Compound	Case	Method	Remark	Nuclear quadrupole coupling constant C_Q of ¹⁷O [MHz]
InGaZnO₄ in the amorphous phase	O atom (bonded to 4 In; 3.09 Å from the defect) at interstitial H (charge +1; as a hydroxyl; nearest metals In at 2.4 Å, In at 2.7 Å, Zn at 2.8 Å, Ga at 2.8 Å and In at 2.9 Å)	LAK on r²SCAN geometries	such values missed their lab check; a learned potential made the glass	2.27